rMS-RPBEl run on SnSb2Te4 (space group R-3m), Sc substituting for Sb, 1 in 8 (remark: doubtful: it includes the strain energy of another functional's geometry) finished: ΔE_sub = -2.82 eV
vdW-DF-cx run on wolframite indium niobate, nickel-for-indium substitution (NiIn), site fraction 1/4 (remark: doubtful: it includes the strain energy of another functional's geometry) finished: ΔE_sub = 3.44 eV
r2SCAN run on rhombohedral Y2GaTe (space group R-3m, rhombohedral), scandium-for-yttrium substitution (ScY), site fraction 1/14 finished: ΔE_sub = 0.49 eV
r2SCAN+rVV10 run on cubic ScCo (space group Pm-3m, cubic), titanium-for-scandium substitution (TiSc), site fraction 1/16 (remark: doubtful) finished: ΔE_sub = -0.38 eV
PBEsol run on monoclinic In4Ga4P3As5 (space group Pm, monoclinic), bismuth-for-arsenic substitution (BiAs) (site 3 of 5), site fraction 1/10 finished: ΔE_sub = 1.09 eV
LDA run on monoclinic Zr2S3Se (space group C2/m, monoclinic), tellurium-for-selenium substitution (TeSe), site fraction 1/6 (remark: doubtful: it includes the strain energy of another functional's geometry) finished: ΔE_sub = 0.80 eV
GAM run on spinel zinc gallate (space group Fd-3m, cubic), zirconium-for-gallium substitution (ZrGa), site fraction 1/8 finished: ΔE_sub = -1.16 eV
PBEsol run on monoclinic ZrTi2TaN4 (space group P2/m, monoclinic), bismuth-for-tantalum substitution (BiTa), site fraction 1/4 finished: ΔE_sub = 6.50 eV
r2SCAN run on ZnInPS (space group R3m), Ga substituting for Zn, 1 in 7 finished: ΔE_sub = 1.29 eV
r2SCAN+rVV10 run on orthorhombic NbMo11Al4 (space group Amm2, orthorhombic), cadmium-for-aluminum substitution (CdAl) (next to 11 Mo and 1 Nb), site fraction 1/8 finished: ΔE_sub = 2.32 eV
PBEsol run on cubic Ca6Ag16N (space group Im-3m, cubic), zirconium-for-calcium substitution (ZrCa), site fraction 1/12 finished: ΔE_sub = 0.82 eV
BLYP run on orthorhombic Sc3Te4 (space group Pbam, orthorhombic), bromine-for-tellurium substitution (BrTe) (4-fold site), site fraction 1/16 (remark: doubtful: it includes the strain energy of another functional's geometry) finished: ΔE_sub = -0.19 eV
SevenNet-l3i5 (machine-learned potential) run on rhombohedral V3Mn4Si (space group R-3m, rhombohedral), arsenic-for-silicon substitution (As_Si), site fraction 1/4 finished: ΔE_sub = 1.00 eV
r2SCAN+SOC run on CoNi4Si10 (space group C2/m), Sb substituting for Si (site 1 of 5), 1 in 30 (remark: doubtful: it includes the strain energy of another functional's geometry) finished: ΔE_sub = 2.19 eV
PBEsol run on tetragonal diplatinum silicide, lead-for-platinum substitution (PbPt), site fraction 1/16 finished: ΔE_sub = 4.03 eV
r2SCAN+D3(BJ) run on orthorhombic Cd3S2Te (space group Fdd2, orthorhombic), chlorine-for-sulfur substitution (ClS) (site 3 of 3), site fraction 1/8 (remark: doubtful: it includes the strain energy of another functional's geometry) finished: ΔE_sub = 0.86 eV
MACE-MPA-0 (machine-learned potential) run on Al6P2As3Sb (space group P3m1), Ge substituting for As (site 3 of 3), 1 in 9 finished: ΔE_sub = 1.55 eV
PBEsol run on orthorhombic InGa4As4Sb (space group Imm2, orthorhombic), selenium-for-antimony substitution (SeSb), site fraction 1/5 (remark: doubtful) finished: ΔE_sub = -0.61 eV
r2SCAN+rVV10 run on cubic perovskite BZO, lithium-for-zirconium substitution (LiZr), site fraction 1/8 finished: ΔE_sub = 12.15 eV
PBEsol run on β-aluminium titanate, indium-for-aluminum substitution (InAl), site fraction 1/12 (remark: doubtful: the cell isn't fully relaxed) finished: ΔE_sub = 4.57 eV
PET-OMat-S (machine-learned potential) run on monoclinic In2Ga2Al3N7 (space group Cm, monoclinic), boron-for-aluminum substitution (BAl) (site 3 of 3), site fraction 1/6 finished: ΔE_sub = 2.61 eV
SOGGA11 run on Cu2CdSiS3Se (space group Cm), Te substituting for S (site 1 of 2), 1 in 12 finished: ΔE_sub = 0.66 eV
HSE06 run on SrRuIrSi2 (space group I-4m2), Pt substituting for Ru, 1 in 5 finished: ΔE_sub = -0.50 eV
rev-vdW-DF2 run on cubic Ti6Rh7Al16 (space group Fm-3m, cubic), cadmium-for-aluminum substitution (CdAl) (9-fold site), site fraction 1/16 (remark: doubtful: it includes the strain energy of another functional's geometry) finished: ΔE_sub = 2.14 eV
OFR2 run on germanium-III, substitutional beryllium (BeGe) (site 2 of 2), site fraction 1/24 (remark: doubtful: it includes the strain energy of another functional's geometry) finished: ΔE_sub = 1.75 eV
PBEsol run on Ca3HfZr2N6 (space group C2/m), As substituting for N (next to 3 Ca, 2 Hf and 1 Zr), 1 in 18 finished: ΔE_sub = 3.50 eV
HSE06 run on LaVO4 (space group P21/c), H substituting for O (site 1 of 4), 1 in 16 finished: ΔE_sub = 4.03 eV
LDA run on cubic TaNi3 (space group Pm-3n, cubic), niobium-for-tantalum substitution (NbTa), site fraction 1/8 (remark: doubtful: it includes the strain energy of another functional's geometry) finished: ΔE_sub = 0.21 eV
PBEsol run on SiGe (space group Pmm2), P substituting for Si (site 3 of 5), 1 in 16 finished: ΔE_sub = 0.42 eV
r2SCAN run on tetragonal SrMg2N2 (space group P4mm, tetragonal), silicon-for-nitrogen substitution (SiN) (site 2 of 2), site fraction 1/16 finished: ΔE_sub = 2.58 eV
PET-OMat-S (machine-learned potential) run on orthorhombic Al6As5Sb (space group Pmm2, orthorhombic), silicon-for-aluminum substitution (SiAl) (site 1 of 4), site fraction 1/12 finished: ΔE_sub = 1.32 eV
HSE06 run on trigonal TaSi4C5 (space group P3m1, trigonal), bismuth-for-tantalum substitution (BiTa), site fraction 1/4 finished: ΔE_sub = 4.63 eV